Relaxed structures from a DFT study of Sn at the coincidence interface of Mo(110) with N-terminated wurtzite AlN(000-1)

They can include metastable forms and reference structures, such as a clean host or a free molecule. Learned potentials proposed many of the starting structures, and made any amorphous part.

A periodic cell (Al40Mo71N40Sn), relaxed in r2SCAN with the first 32 atoms held:
152
Lattice="-2.7286 7.7175 0 -10.9142 0 0 -1.0442 -0.6612 23.7837" pbc="T T T"
N -10.884 4.419 20.343
N -5.427 4.419 20.343
N -8.123 -0.19 20.369
N -2.667 -0.19 20.369
N -10.875 1.337 20.422
N -5.418 1.337 20.422
N -8.164 2.907 20.392
N -2.707 2.907 20.392
N -13.583 5.993 20.377
N -8.126 5.993 20.377
Al -9.059 1.349 21.027
Al -3.602 1.349 21.027
Al -11.819 2.879 21.017
Al -6.362 2.879 21.017
Al -9.093 4.477 21.002
Al -3.636 4.477 21.002
Al -11.752 5.965 21.004
Al -6.295 5.965 21.004
Al -11.789 -0.212 21.061
Al -6.333 -0.212 21.061
Mo -10.664 1.088 23.52
Mo -5.207 1.088 23.52
Mo -7.94 1.014 23.633
Mo -2.483 1.014 23.633
Mo -8.805 3.602 23.628
Mo -3.348 3.602 23.628
Mo -9.786 6.134 23.608
Mo -4.329 6.134 23.608
Mo -11.526 3.683 23.651
Mo -6.069 3.683 23.651
Mo -12.526 6.201 23.652
Mo -7.07 6.201 23.652
Mo -10.524 0.442 2.009
Mo -7.805 0.435 1.992
Mo -5.066 0.442 2.016
Mo -2.35 0.435 1.989
Mo -11.414 2.995 2.004
Mo -8.703 2.99 2.012
Mo -5.958 2.996 2.003
Mo -3.246 2.992 2.012
Mo -12.346 5.57 2.023
Mo -9.599 5.583 2.028
Mo -6.89 5.57 2.027
Mo -4.144 5.585 2.03
Mo -9.6 1.716 4.232
Mo -6.882 1.723 4.242
Mo -4.147 1.715 4.226
Mo -1.422 1.719 4.241
Mo -10.517 4.289 4.242
Mo -7.792 4.293 4.238
Mo -5.059 4.289 4.246
Mo -2.336 4.29 4.237
Mo -11.43 6.862 4.237
Mo -8.708 6.872 4.237
Mo -5.97 6.863 4.239
Mo -3.246 6.871 4.23
Mo -11.425 3.011 6.438
Mo -5.971 3.011 6.436
Mo -10.512 0.435 6.474
Mo -7.787 0.442 6.465
Mo -5.052 0.429 6.458
Mo -2.332 0.435 6.468
Mo -8.707 3.018 6.472
Mo -3.231 3.012 6.463
Mo -12.331 5.586 6.457
Mo -9.606 5.579 6.483
Mo -6.88 5.577 6.458
Mo -4.155 5.578 6.467
Mo -9.644 1.729 8.672
Mo -6.919 1.691 8.654
Mo -4.173 1.732 8.662
Mo -1.436 1.724 8.7
Mo -10.519 4.317 8.685
Mo -7.778 4.29 8.711
Mo -5.037 4.326 8.673
Mo -2.315 4.29 8.655
Mo -11.399 6.876 8.719
Mo -8.683 6.855 8.674
Mo -5.938 6.893 8.705
Mo -3.212 6.866 8.695
Mo -7.719 0.489 10.846
Mo -2.277 0.484 10.847
Mo -10.572 0.389 10.854
Mo -5.067 0.41 10.859
Mo -11.554 3.023 10.904
Mo -8.947 2.992 10.913
Mo -3.322 2.959 10.862
Mo -9.537 5.54 10.914
Mo -4.061 5.486 10.872
Mo -12.194 5.632 10.872
Mo -6.769 5.739 10.854
Sn -6.141 3.016 11.009
N -6.37 -0.176 12.835
N -0.916 -0.169 12.813
N -9.035 1.349 12.775
N -3.591 1.336 12.76
N -9.088 4.412 12.876
N -3.651 4.412 12.878
N -11.787 2.905 13.023
N -6.37 5.942 13.018
N -11.838 5.959 13.002
N -6.319 2.893 13.223
Al -8.174 -0.209 13.501
Al -2.716 -0.22 13.496
Al -5.408 1.335 13.545
Al -10.876 1.361 13.482
Al -2.671 2.894 13.524
Al -10.887 4.437 13.529
Al -13.64 5.971 13.477
Al -8.167 5.969 13.494
Al -8.135 2.891 13.569
Al -5.421 4.447 13.598
N -8.147 -0.179 15.389
N -2.687 -0.179 15.386
N -10.86 1.334 15.378
N -5.389 1.313 15.425
N -8.177 2.888 15.44
N -2.703 2.889 15.405
N -10.872 4.44 15.426
N -13.627 5.985 15.38
N -8.171 5.977 15.393
N -5.402 4.453 15.478
Al -6.344 -0.202 16.011
Al -0.884 -0.193 15.993
Al -9.078 1.344 16.024
Al -3.604 1.346 16.028
Al -11.793 2.883 15.985
Al -6.335 2.881 15.98
Al -9.079 4.441 16.022
Al -3.605 4.444 16.022
Al -11.809 5.985 15.976
Al -6.351 5.993 15.994
N -11.801 -0.19 17.881
N -6.347 -0.193 17.892
N -9.085 1.347 17.908
N -3.619 1.353 17.911
N -11.808 2.876 17.884
N -6.353 2.875 17.887
N -9.073 4.444 17.902
N -3.606 4.443 17.902
N -11.806 5.987 17.87
N -6.351 5.993 17.883
Al -8.148 -0.195 18.489
Al -2.687 -0.192 18.49
Al -10.886 1.342 18.51
Al -5.428 1.343 18.507
Al -8.158 2.897 18.494
Al -2.698 2.899 18.5
Al -10.89 4.433 18.464
Al -5.432 4.432 18.459
Al -13.602 5.991 18.489
Al -8.148 5.989 18.493

A periodic cell (Al40Mo71N40Sn), relaxed in r2SCAN with the first 32 atoms held:
152
Lattice="-2.7286 7.7175 0 -10.9142 0 0 -1.0442 -0.6612 23.7837" pbc="T T T"
N -10.884 4.419 20.343
N -5.427 4.419 20.343
N -8.123 -0.19 20.369
N -2.667 -0.19 20.369
N -10.875 1.337 20.422
N -5.418 1.337 20.422
N -8.164 2.907 20.392
N -2.707 2.907 20.392
N -13.583 5.993 20.377
N -8.126 5.993 20.377
Al -9.059 1.349 21.027
Al -3.602 1.349 21.027
Al -11.819 2.879 21.017
Al -6.362 2.879 21.017
Al -9.093 4.477 21.002
Al -3.636 4.477 21.002
Al -11.752 5.965 21.004
Al -6.295 5.965 21.004
Al -11.789 -0.212 21.061
Al -6.333 -0.212 21.061
Mo -10.664 1.088 23.52
Mo -5.207 1.088 23.52
Mo -7.94 1.014 23.633
Mo -2.483 1.014 23.633
Mo -8.805 3.602 23.628
Mo -3.348 3.602 23.628
Mo -9.786 6.134 23.608
Mo -4.329 6.134 23.608
Mo -11.526 3.683 23.651
Mo -6.069 3.683 23.651
Mo -12.526 6.201 23.652
Mo -7.07 6.201 23.652
Mo -10.531 0.433 2.01
Mo -7.815 0.425 1.99
Mo -5.076 0.433 2.014
Mo -2.359 0.423 1.99
Mo -11.426 2.984 2.002
Mo -8.715 2.983 2.008
Mo -5.967 2.984 2.004
Mo -3.259 2.984 2.006
Mo -12.356 5.56 2.026
Mo -9.613 5.574 2.033
Mo -6.899 5.559 2.024
Mo -4.155 5.577 2.032
Mo -9.619 1.7 4.223
Mo -6.901 1.711 4.24
Mo -4.158 1.7 4.231
Mo -1.439 1.713 4.235
Mo -10.526 4.276 4.246
Mo -7.803 4.278 4.238
Mo -5.071 4.274 4.244
Mo -2.346 4.276 4.232
Mo -11.448 6.854 4.24
Mo -8.72 6.857 4.231
Mo -5.989 6.853 4.24
Mo -3.265 6.857 4.236
Mo -11.45 2.983 6.438
Mo -5.987 2.99 6.443
Mo -10.541 0.423 6.473
Mo -7.805 0.419 6.47
Mo -5.089 0.426 6.458
Mo -2.351 0.409 6.464
Mo -8.715 2.995 6.477
Mo -3.26 2.991 6.485
Mo -12.355 5.559 6.454
Mo -9.637 5.559 6.46
Mo -6.899 5.557 6.451
Mo -4.162 5.554 6.457
Mo -9.663 1.701 8.68
Mo -6.938 1.691 8.702
Mo -4.191 1.707 8.657
Mo -1.476 1.7 8.724
Mo -10.544 4.288 8.677
Mo -7.815 4.253 8.659
Mo -5.08 4.286 8.693
Mo -2.336 4.263 8.663
Mo -8.703 6.831 8.676
Mo -3.232 6.838 8.676
Mo -11.436 6.855 8.706
Mo -5.949 6.892 8.659
Mo -10.619 0.379 10.854
Mo -7.761 0.449 10.857
Mo -5.209 0.408 10.856
Mo -2.311 0.452 10.862
Mo -8.901 2.933 10.886
Mo -6.048 2.906 10.878
Mo -11.554 2.988 10.901
Mo -3.409 2.963 10.908
Mo -9.591 5.46 10.851
Mo -3.99 5.467 10.868
Mo -12.216 5.589 10.89
Sn -6.75 5.6 10.987
N -6.365 -0.164 12.837
N -0.912 -0.171 12.82
N -9.027 1.351 12.761
N -3.562 1.352 12.78
N -9.078 4.427 12.88
N -3.629 4.408 12.897
N -11.776 2.901 13.021
N -6.313 2.919 13.021
N -11.834 5.958 13.001
N -6.365 5.978 13.208
Al -8.168 -0.207 13.506
Al -10.862 1.363 13.484
Al -5.408 1.373 13.486
Al -8.104 2.905 13.527
Al -2.652 2.897 13.545
Al -10.872 4.435 13.525
Al -13.635 5.973 13.49
Al -8.188 5.987 13.538
Al -2.696 -0.185 13.551
Al -5.408 4.432 13.579
N -8.145 -0.176 15.389
N -2.669 -0.156 15.428
N -10.848 1.34 15.378
N -5.393 1.337 15.386
N -8.15 2.894 15.408
N -2.691 2.895 15.419
N -10.867 4.439 15.426
N -13.623 5.99 15.389
N -8.188 5.987 15.426
N -5.398 4.425 15.468
Al -6.342 -0.183 16.008
Al -0.87 -0.183 16.01
Al -9.064 1.355 16.013
Al -3.609 1.36 16.03
Al -11.784 2.886 15.992
Al -6.329 2.881 16.002
Al -9.074 4.439 16.02
Al -3.603 4.445 16.024
Al -11.802 5.986 15.978
Al -6.346 5.989 15.964
N -11.792 -0.186 17.892
N -6.343 -0.183 17.891
N -9.078 1.353 17.901
N -3.624 1.358 17.913
N -11.804 2.877 17.889
N -6.352 2.876 17.896
N -9.069 4.44 17.901
N -3.604 4.447 17.904
N -11.8 5.99 17.872
N -6.345 5.992 17.869
Al -8.144 -0.191 18.487
Al -2.687 -0.192 18.483
Al -10.879 1.345 18.512
Al -5.426 1.345 18.515
Al -8.157 2.899 18.5
Al -2.697 2.902 18.5
Al -10.886 4.434 18.465
Al -5.43 4.438 18.459
Al -13.598 5.992 18.491
Al -8.143 5.991 18.484

A periodic cell (Al40Mo71N40Sn), relaxed in r2SCAN with the first 32 atoms held:
152
Lattice="-2.7286 7.7175 0 -10.9142 0 0 -1.0442 -0.6612 23.7837" pbc="T T T"
N -10.884 4.419 20.343
N -5.427 4.419 20.343
N -8.123 -0.19 20.369
N -2.667 -0.19 20.369
N -10.875 1.337 20.422
N -5.418 1.337 20.422
N -8.164 2.907 20.392
N -2.707 2.907 20.392
N -13.583 5.993 20.377
N -8.126 5.993 20.377
Al -9.059 1.349 21.027
Al -3.602 1.349 21.027
Al -11.819 2.879 21.017
Al -6.362 2.879 21.017
Al -9.093 4.477 21.002
Al -3.636 4.477 21.002
Al -11.752 5.965 21.004
Al -6.295 5.965 21.004
Al -11.789 -0.212 21.061
Al -6.333 -0.212 21.061
Mo -10.664 1.088 23.52
Mo -5.207 1.088 23.52
Mo -7.94 1.014 23.633
Mo -2.483 1.014 23.633
Mo -8.805 3.602 23.628
Mo -3.348 3.602 23.628
Mo -9.786 6.134 23.608
Mo -4.329 6.134 23.608
Mo -11.526 3.683 23.651
Mo -6.069 3.683 23.651
Mo -12.526 6.201 23.652
Mo -7.07 6.201 23.652
Mo -10.529 0.433 2.01
Mo -7.81 0.429 1.992
Mo -5.072 0.431 2.006
Mo -2.355 0.428 1.992
Mo -11.422 2.988 1.999
Mo -8.713 2.982 2.009
Mo -5.963 2.986 1.998
Mo -3.254 2.983 2.01
Mo -12.352 5.564 2.023
Mo -9.609 5.577 2.031
Mo -6.896 5.56 2.025
Mo -4.151 5.577 2.03
Mo -9.614 1.708 4.222
Mo -6.894 1.702 4.232
Mo -4.162 1.707 4.23
Mo -1.429 1.706 4.239
Mo -10.524 4.277 4.246
Mo -7.794 4.277 4.237
Mo -5.068 4.275 4.242
Mo -2.34 4.276 4.233
Mo -11.445 6.854 4.242
Mo -8.713 6.857 4.23
Mo -5.986 6.854 4.232
Mo -3.254 6.855 4.233
Mo -5.982 2.99 6.447
Mo -6.901 5.56 6.442
Mo -4.168 5.56 6.447
Mo -10.533 0.423 6.468
Mo -7.801 0.418 6.462
Mo -5.075 0.418 6.47
Mo -2.35 0.426 6.451
Mo -11.446 2.993 6.452
Mo -8.707 2.985 6.475
Mo -3.239 2.986 6.46
Mo -12.341 5.552 6.459
Mo -9.624 5.558 6.464
Mo -5.098 4.241 8.598
Mo -3.213 6.887 8.621
Mo -9.646 1.712 8.678
Mo -6.929 1.687 8.729
Mo -4.185 1.699 8.684
Mo -1.465 1.706 8.705
Mo -10.506 4.277 8.679
Mo -7.805 4.266 8.672
Mo -2.341 4.278 8.692
Mo -8.696 6.833 8.686
Mo -11.401 6.859 8.71
Mo -5.965 6.855 8.685
Sn -4.049 5.481 10.845
Mo -5.163 0.348 10.876
Mo -10.619 0.374 10.87
Mo -2.309 0.441 10.856
Mo -7.751 0.456 10.861
Mo -3.373 2.792 10.911
Mo -8.881 2.924 10.902
Mo -11.528 2.973 10.927
Mo -6.088 2.989 10.896
Mo -9.535 5.456 10.891
Mo -12.108 5.591 10.867
Mo -6.782 5.625 10.874
N -6.366 -0.159 12.825
N -9.02 1.359 12.775
N -3.567 1.355 12.773
N -0.891 -0.128 12.879
N -9.081 4.421 12.877
N -11.769 2.91 13.028
N -6.31 2.916 13.014
N -3.616 4.41 13.007
N -11.833 5.97 13.024
N -6.383 5.958 13.025
Al -8.167 -0.203 13.51
Al -2.703 -0.212 13.514
Al -10.853 1.379 13.514
Al -5.406 1.374 13.49
Al -8.101 2.905 13.533
Al -10.877 4.449 13.532
Al -13.625 5.995 13.521
Al -8.171 5.982 13.491
Al -2.645 2.899 13.562
Al -5.421 4.446 13.562
N -8.137 -0.169 15.395
N -2.684 -0.176 15.399
N -5.391 1.344 15.384
N -10.841 1.351 15.402
N -8.146 2.899 15.41
N -2.679 2.885 15.437
N -10.861 4.445 15.433
N -13.616 5.998 15.415
N -8.17 5.993 15.392
N -5.413 4.442 15.453
Al -6.333 -0.183 15.999
Al -0.876 -0.179 16.005
Al -9.057 1.359 16.022
Al -3.604 1.352 16.025
Al -11.777 2.893 16.007
Al -6.328 2.889 16
Al -9.065 4.449 16.012
Al -3.605 4.446 16.01
Al -11.797 5.993 15.986
Al -6.349 5.991 15.985
N -11.797 -0.181 17.89
N -6.338 -0.184 17.885
N -9.074 1.357 17.907
N -3.621 1.355 17.909
N -11.801 2.883 17.899
N -6.348 2.878 17.894
N -9.064 4.447 17.896
N -3.608 4.447 17.897
N -11.797 5.993 17.878
N -6.345 5.993 17.877
Al -8.14 -0.189 18.487
Al -2.685 -0.19 18.488
Al -10.878 1.347 18.512
Al -5.423 1.345 18.513
Al -8.154 2.903 18.499
Al -2.698 2.903 18.497
Al -10.882 4.439 18.466
Al -5.427 4.437 18.462
Al -13.599 5.994 18.486
Al -8.143 5.994 18.488

A periodic cell (Al40Mo71N40Sn), relaxed in r2SCAN with the first 32 atoms held:
152
Lattice="-2.7286 7.7175 0 -10.9142 0 0 -1.0442 -0.6612 23.7837" pbc="T T T"
N -10.884 4.419 20.343
N -5.427 4.419 20.343
N -8.123 -0.19 20.369
N -2.667 -0.19 20.369
N -10.875 1.337 20.422
N -5.418 1.337 20.422
N -8.164 2.907 20.392
N -2.707 2.907 20.392
N -13.583 5.993 20.377
N -8.126 5.993 20.377
Al -9.059 1.349 21.027
Al -3.602 1.349 21.027
Al -11.819 2.879 21.017
Al -6.362 2.879 21.017
Al -9.093 4.477 21.002
Al -3.636 4.477 21.002
Al -11.752 5.965 21.004
Al -6.295 5.965 21.004
Al -11.789 -0.212 21.061
Al -6.333 -0.212 21.061
Mo -10.664 1.088 23.52
Mo -5.207 1.088 23.52
Mo -7.94 1.014 23.633
Mo -2.483 1.014 23.633
Mo -8.805 3.602 23.628
Mo -3.348 3.602 23.628
Mo -9.786 6.134 23.608
Mo -4.329 6.134 23.608
Mo -11.526 3.683 23.651
Mo -6.069 3.683 23.651
Mo -12.526 6.201 23.652
Mo -7.07 6.201 23.652
Mo -10.525 0.443 2.012
Mo -7.81 0.436 1.99
Mo -5.066 0.443 2.01
Mo -2.349 0.438 1.99
Mo -11.414 2.998 2.001
Mo -8.706 2.991 2.005
Mo -5.96 2.996 2.001
Mo -3.248 2.99 2.005
Mo -12.352 5.57 2.021
Mo -9.605 5.589 2.026
Mo -6.892 5.571 2.022
Mo -4.147 5.588 2.028
Mo -9.612 1.719 4.225
Mo -6.888 1.726 4.233
Mo -4.15 1.719 4.224
Mo -1.431 1.721 4.24
Mo -10.523 4.285 4.235
Mo -7.8 4.296 4.232
Mo -5.054 4.29 4.24
Mo -2.334 4.299 4.229
Mo -11.433 6.87 4.241
Mo -8.709 6.872 4.227
Mo -5.973 6.866 4.236
Mo -3.249 6.872 4.231
Mo -7.805 0.448 6.448
Mo -5.062 0.443 6.445
Mo -11.433 3.02 6.444
Mo -5.982 3.021 6.427
Mo -6.873 5.579 6.442
Mo -10.522 0.442 6.472
Mo -2.32 0.437 6.456
Mo -8.703 3.018 6.475
Mo -3.234 3.015 6.468
Mo -12.338 5.581 6.459
Mo -9.622 5.589 6.461
Mo -4.154 5.583 6.477
Mo -4.154 1.772 8.588
Mo -8.715 6.826 8.597
Mo -9.644 1.74 8.674
Mo -6.914 1.729 8.687
Mo -1.427 1.719 8.726
Mo -10.518 4.312 8.693
Mo -7.794 4.295 8.658
Mo -5.052 4.32 8.67
Mo -2.327 4.3 8.69
Mo -11.422 6.892 8.717
Mo -5.937 6.883 8.7
Mo -3.216 6.861 8.7
Sn -5.051 0.409 10.79
Mo -7.822 0.495 10.846
Mo -10.519 0.413 10.903
Mo -2.246 0.503 10.866
Mo -11.519 3.028 10.906
Mo -8.814 3.031 10.888
Mo -6.089 3.044 10.88
Mo -3.39 3.002 10.893
Mo -9.523 5.547 10.901
Mo -4.073 5.515 10.914
Mo -12.19 5.62 10.896
Mo -6.716 5.571 10.878
N -0.905 -0.186 12.8
N -9.053 1.324 12.763
N -3.526 1.371 12.908
N -9.072 4.401 12.867
N -3.626 4.406 12.875
N -6.419 -0.226 12.98
N -11.764 2.908 13.026
N -6.313 2.868 13.022
N -11.847 5.942 13.018
N -6.369 5.944 13.016
Al -8.192 -0.232 13.543
Al -2.711 -0.218 13.52
Al -5.403 1.325 13.509
Al -10.879 1.36 13.5
Al -8.107 2.872 13.531
Al -10.866 4.434 13.534
Al -5.428 4.411 13.529
Al -13.636 5.96 13.501
Al -8.169 5.956 13.52
Al -2.639 2.899 13.566
N -8.17 -0.189 15.425
N -2.679 -0.196 15.407
N -10.862 1.331 15.387
N -5.397 1.326 15.406
N -8.156 2.875 15.408
N -2.685 2.9 15.439
N -10.859 4.436 15.434
N -5.407 4.423 15.432
N -13.631 5.979 15.394
N -8.158 5.963 15.413
Al -6.344 -0.204 15.991
Al -0.882 -0.198 16.008
Al -9.075 1.343 16.028
Al -3.605 1.344 16.013
Al -11.784 2.885 16.003
Al -6.33 2.871 15.994
Al -9.064 4.429 16.019
Al -3.615 4.437 16.022
Al -11.811 5.973 15.993
Al -6.341 5.97 15.989
N -11.796 -0.191 17.891
N -6.344 -0.195 17.884
N -3.62 1.348 17.905
N -9.082 1.35 17.911
N -11.803 2.873 17.896
N -6.352 2.873 17.892
N -9.068 4.436 17.901
N -3.613 4.441 17.903
N -11.806 5.979 17.883
N -6.343 5.982 17.881
Al -8.144 -0.198 18.484
Al -2.687 -0.196 18.486
Al -10.882 1.34 18.514
Al -5.426 1.336 18.505
Al -8.157 2.895 18.5
Al -2.7 2.895 18.495
Al -10.885 4.429 18.467
Al -5.431 4.428 18.466
Al -13.604 5.986 18.492
Al -8.145 5.986 18.486

A periodic cell (Al40Mo71N40Sn), relaxed in r2SCAN with the first 32 atoms held:
152
Lattice="-2.7286 7.7175 0 -10.9142 0 0 -1.0442 -0.6612 23.7837" pbc="T T T"
N -10.884 4.419 20.343
N -5.427 4.419 20.343
N -8.123 -0.19 20.369
N -2.667 -0.19 20.369
N -10.875 1.337 20.422
N -5.418 1.337 20.422
N -8.164 2.907 20.392
N -2.707 2.907 20.392
N -13.583 5.993 20.377
N -8.126 5.993 20.377
Al -9.059 1.349 21.027
Al -3.602 1.349 21.027
Al -11.819 2.879 21.017
Al -6.362 2.879 21.017
Al -9.093 4.477 21.002
Al -3.636 4.477 21.002
Al -11.752 5.965 21.004
Al -6.295 5.965 21.004
Al -11.789 -0.212 21.061
Al -6.333 -0.212 21.061
Mo -10.664 1.088 23.52
Mo -5.207 1.088 23.52
Mo -7.94 1.014 23.633
Mo -2.483 1.014 23.633
Mo -8.805 3.602 23.628
Mo -3.348 3.602 23.628
Mo -9.786 6.134 23.608
Mo -4.329 6.134 23.608
Mo -11.526 3.683 23.651
Mo -6.069 3.683 23.651
Mo -12.526 6.201 23.652
Mo -7.07 6.201 23.652
Mo -7.802 0.442 1.992
Mo -2.344 0.442 1.991
Mo -10.517 0.452 2.007
Mo -5.06 0.45 2.009
Mo -11.411 3.005 2.003
Mo -8.699 2.997 2.009
Mo -5.954 3.002 2.002
Mo -3.242 2.999 2.01
Mo -12.342 5.578 2.019
Mo -9.594 5.594 2.032
Mo -6.884 5.575 2.021
Mo -4.14 5.594 2.031
Mo -9.597 1.73 4.226
Mo -6.869 1.732 4.242
Mo -4.142 1.73 4.228
Mo -1.411 1.732 4.234
Mo -10.509 4.303 4.243
Mo -7.781 4.305 4.241
Mo -5.051 4.303 4.241
Mo -2.324 4.305 4.236
Mo -11.42 6.884 4.234
Mo -8.696 6.878 4.225
Mo -5.968 6.88 4.24
Mo -3.235 6.88 4.232
Mo -2.309 0.446 6.449
Mo -11.407 3.033 6.433
Mo -5.962 3.035 6.445
Mo -3.221 3.031 6.45
Mo -5.042 0.449 6.47
Mo -10.501 0.457 6.477
Mo -7.771 0.46 6.464
Mo -8.684 3.034 6.471
Mo -12.319 5.605 6.454
Mo -9.598 5.609 6.472
Mo -6.858 5.596 6.461
Mo -4.149 5.606 6.462
Mo -4.175 1.698 8.603
Mo -2.278 4.367 8.599
Mo -6.895 1.743 8.712
Mo -1.418 1.739 8.682
Mo -9.606 1.761 8.668
Mo -10.49 4.344 8.686
Mo -7.788 4.327 8.669
Mo -5.045 4.323 8.686
Mo -11.37 6.919 8.735
Mo -8.66 6.879 8.693
Mo -5.911 6.888 8.722
Mo -3.208 6.893 8.696
Sn -3.346 3.087 10.767
Mo -5.004 0.436 10.88
Mo -10.48 0.483 10.871
Mo -7.744 0.515 10.856
Mo -2.285 0.488 10.872
Mo -11.484 3.007 10.871
Mo -6.142 3.048 10.881
Mo -8.809 3.087 10.886
Mo -9.474 5.594 10.917
Mo -6.739 5.638 10.91
Mo -12.188 5.682 10.899
Mo -4.066 5.714 11.024
N -6.394 -0.209 12.789
N -0.937 -0.225 12.787
N -9.058 1.322 12.759
N -3.622 1.235 12.898
N -9.101 4.395 12.876
N -11.807 2.886 13.015
N -6.322 2.875 13.035
N -3.653 4.463 13.024
N -11.848 5.943 13.014
N -6.393 5.911 13.021
Al -2.735 -0.269 13.544
Al -8.186 -0.232 13.497
Al -10.902 1.346 13.48
Al -5.434 1.325 13.512
Al -8.12 2.871 13.527
Al -2.709 2.86 13.515
Al -10.901 4.41 13.524
Al -8.188 5.95 13.499
Al -5.439 4.405 13.573
Al -13.627 5.966 13.557
N -8.151 -0.194 15.385
N -2.685 -0.219 15.423
N -10.873 1.315 15.373
N -5.421 1.312 15.403
N -8.17 2.87 15.405
N -2.709 2.866 15.411
N -10.878 4.423 15.426
N -13.617 5.984 15.435
N -8.181 5.968 15.392
N -5.433 4.413 15.465
Al -6.352 -0.21 16.007
Al -0.887 -0.204 16.024
Al -9.083 1.332 16.009
Al -3.621 1.326 16.01
Al -11.806 2.869 15.982
Al -6.35 2.86 16.004
Al -9.082 4.422 16.008
Al -3.62 4.422 16.006
Al -11.802 5.971 15.993
Al -6.36 5.96 16.003
N -11.803 -0.194 17.901
N -6.35 -0.202 17.89
N -9.088 1.341 17.898
N -3.63 1.341 17.903
N -11.812 2.868 17.885
N -6.36 2.863 17.898
N -9.074 4.431 17.892
N -3.615 4.433 17.896
N -11.802 5.979 17.882
N -6.356 5.977 17.888
Al -8.15 -0.2 18.489
Al -2.694 -0.2 18.488
Al -10.888 1.337 18.513
Al -5.43 1.331 18.51
Al -8.165 2.889 18.498
Al -2.706 2.89 18.493
Al -10.891 4.423 18.464
Al -5.434 4.422 18.463
Al -13.605 5.98 18.487
Al -8.153 5.978 18.492

A periodic cell (Al40Mo71N40Sn), relaxed in r2SCAN with the first 32 atoms held:
152
Lattice="-2.7286 7.7175 0 -10.9142 0 0 -1.0442 -0.6612 23.7837" pbc="T T T"
N -10.884 4.419 20.343
N -5.427 4.419 20.343
N -8.123 -0.19 20.369
N -2.667 -0.19 20.369
N -10.875 1.337 20.422
N -5.418 1.337 20.422
N -8.164 2.907 20.392
N -2.707 2.907 20.392
N -13.583 5.993 20.377
N -8.126 5.993 20.377
Al -9.059 1.349 21.027
Al -3.602 1.349 21.027
Al -11.819 2.879 21.017
Al -6.362 2.879 21.017
Al -9.093 4.477 21.002
Al -3.636 4.477 21.002
Al -11.752 5.965 21.004
Al -6.295 5.965 21.004
Al -11.789 -0.212 21.061
Al -6.333 -0.212 21.061
Mo -10.664 1.088 23.52
Mo -5.207 1.088 23.52
Mo -7.94 1.014 23.633
Mo -2.483 1.014 23.633
Mo -8.805 3.602 23.628
Mo -3.348 3.602 23.628
Mo -9.786 6.134 23.608
Mo -4.329 6.134 23.608
Mo -11.526 3.683 23.651
Mo -6.069 3.683 23.651
Mo -12.526 6.201 23.652
Mo -7.07 6.201 23.652
Mo -10.527 0.433 2.018
Mo -7.81 0.434 1.991
Mo -5.074 0.429 2.009
Mo -2.358 0.431 1.998
Mo -11.42 2.985 2.003
Mo -8.709 2.984 2.013
Mo -5.958 2.988 2.007
Mo -3.253 2.984 2.015
Mo -12.35 5.564 2.03
Mo -9.613 5.576 2.038
Mo -6.896 5.562 2.026
Mo -4.151 5.58 2.03
Mo -9.622 1.709 4.246
Mo -6.892 1.706 4.248
Mo -4.158 1.702 4.234
Mo -1.427 1.707 4.24
Mo -10.518 4.275 4.247
Mo -7.799 4.278 4.239
Mo -5.073 4.278 4.243
Mo -2.342 4.28 4.229
Mo -11.44 6.858 4.243
Mo -8.713 6.86 4.239
Mo -3.262 6.861 4.23
Mo -5.977 6.851 4.252
Mo -5.99 2.987 6.448
Mo -3.271 2.954 6.415
Mo -12.331 5.597 6.407
Mo -10.522 0.432 6.469
Mo -7.796 0.426 6.475
Mo -5.079 0.414 6.479
Mo -2.35 0.407 6.465
Mo -11.451 2.998 6.469
Mo -8.701 2.991 6.482
Mo -9.615 5.568 6.471
Mo -6.896 5.56 6.464
Mo -4.158 5.558 6.489
Mo -1.446 1.622 8.721
Mo -9.637 1.714 8.699
Mo -6.937 1.684 8.724
Mo -4.177 1.705 8.695
Mo -10.452 4.291 8.712
Mo -7.794 4.27 8.675
Mo -5.117 4.272 8.7
Sn -2.324 4.256 8.717
Mo -8.674 6.844 8.71
Mo -5.974 6.849 8.722
Mo -11.429 6.856 8.736
Mo -3.254 6.884 8.699
Mo -4.085 5.459 10.837
Mo -10.603 0.402 10.919
Mo -5.155 0.37 10.882
Mo -2.287 0.415 10.897
Mo -7.751 0.452 10.861
Mo -11.576 2.992 10.915
Mo -8.846 2.958 10.916
Mo -6.114 2.988 10.911
Mo -9.534 5.473 10.898
Mo -12.167 5.627 10.935
Mo -6.725 5.586 10.909
Mo -3.399 2.845 10.963
N -6.365 -0.169 12.832
N -0.907 -0.148 12.845
N -9.028 1.351 12.763
N -3.569 1.358 12.758
N -9.078 4.417 12.88
N -3.621 4.42 12.876
N -11.766 2.914 13.045
N -6.313 2.902 13.037
N -11.826 5.975 13.026
N -6.381 5.96 13.027
Al -8.162 -0.198 13.514
Al -2.709 -0.21 13.515
Al -10.862 1.379 13.505
Al -5.41 1.365 13.493
Al -8.105 2.9 13.536
Al -2.641 2.914 13.543
Al -10.871 4.445 13.532
Al -5.413 4.438 13.526
Al -13.637 5.985 13.482
Al -8.175 5.977 13.497
N -8.138 -0.169 15.395
N -2.685 -0.171 15.393
N -10.847 1.344 15.393
N -5.39 1.339 15.384
N -8.15 2.896 15.411
N -2.692 2.897 15.415
N -10.861 4.448 15.431
N -5.404 4.444 15.428
N -13.623 5.992 15.384
N -8.168 5.99 15.393
Al -6.334 -0.185 16.001
Al -0.876 -0.184 15.998
Al -9.062 1.357 16.023
Al -3.606 1.357 16.021
Al -11.783 2.893 15.994
Al -6.326 2.89 15.989
Al -9.067 4.447 16.014
Al -3.609 4.45 16.011
Al -11.802 5.992 15.979
Al -6.345 5.988 15.978
N -11.797 -0.184 17.883
N -6.339 -0.184 17.885
N -9.077 1.356 17.906
N -3.62 1.356 17.904
N -11.805 2.882 17.889
N -6.347 2.881 17.886
N -9.065 4.446 17.895
N -3.608 4.448 17.894
N -11.802 5.993 17.871
N -6.344 5.992 17.871
Al -8.142 -0.19 18.487
Al -2.685 -0.19 18.487
Al -10.881 1.346 18.511
Al -5.424 1.347 18.511
Al -8.154 2.903 18.498
Al -2.698 2.904 18.498
Al -10.885 4.438 18.464
Al -5.428 4.437 18.463
Al -13.6 5.994 18.489
Al -8.142 5.993 18.489
